Simulation summary

Formula, Space group, Case, Theory, Mean binding energy of hydrogen in the compound [eV atom⁻¹], ΔV/V0 on H insertion (V0 = volume of the H-free host) [%], ΔE vs. competing phases (all H extracted) [meV per atom], Absolute H-induced volumetric strain relative to the emptied crystal [%], avg. E_bind(H) [eV]
LaNiGeH, No. 9, element: H, GGA-PBE, 0.37, 2.8, -40, 2.8, 0.37
Nb3PdH3, No. 123, element: H, GGA-PBE, 0.30, 9.0, 10, 9.0, 0.30